| Crystal | Method | Remark | Nearest Cu neighbor distance in the transition-state geometry of the most favorable hop [Å] | z<sub>TS</sub> − z<sub>top</sub>(clean) for the lowest-barrier hop [Å] | Bader charge in the transition state (TS) of the easiest hop [e] | Adatom spin moment magnitude (Hirshfeld) at the lowest-barrier hopping saddle point [Bohr magnetons] |
|---|---|---|---|---|---|---|
| single Mo adatom on W-substituted Cu(111) (W in 1/4 of the top layer) | GGA-PBEsol | functionals disagree on its spin; the added element's arrangement is assumed | 2.28 | 1.45 | 0.24 | 0.00 |